First-principles data

MgCdZn2O4 (Amm2), (010) surface, 12.0 Å film by DFT-PBE => mean NN distance 1.968 angstrom, film thickness t from the outermost nuclear positions 10.88 angstrom, shortest interatomic contact 1.907 angstrom
SiP (C2/m, No. 12), two-dimensional crystal, 3-layer-thick film by rVV10 => mean NN distance 2.292 angstrom, out-of-plane distance between the outermost atoms 18.33 angstrom, mean spacing of neighbouring layers 6.811 angstrom
NbW2MoSi8(010) surface (Cmmm, No. 65), t_film = 4.0 Å by DFT-PBEsol => mean NN distance 2.486 angstrom, film thickness t from the outermost nuclear positions 2.466 angstrom, shortest interatomic contact 2.445 angstrom
Nb2O5(010) surface (Pmmn, No. 59), t_film = 19.3 Å by DFT-r2SCAN => mean NN distance 1.859 angstrom, film thickness t from the outermost nuclear positions 17.50 angstrom, shortest interatomic contact 1.778 angstrom